- NbTaLi2O6 (space group C2): GGA-PBEsol mass density 5.349 g/cm^3, average distance from each atom to its closest neighbor 1.979 Å, lattice parameter a 5.039 Å, length of lattice vector b 9.595 Å, c-axis length 5.045 Å, conventional unit-cell parameter β 102.4 degrees
- PtTaSe4 (space group P-3m1), substitutional iodine on the selenium site (I_Se) (next to 3 Pt), 1 out of 16: DFT-LDA DOS within ~0.4 eV of E_F 0.445 states/eV per atom
- NbVO4 (space group Cmmm): PBE+U magnetization M 0.3 Bohr magnetons per atom
- (11-20)-oriented AlBN2 surface (space group P3m1), 7.1 Å thick film: GGA-PBEsol (remark: doubtful: it includes the strain energy of another functional's geometry) specific surface energy 1.0 J/m²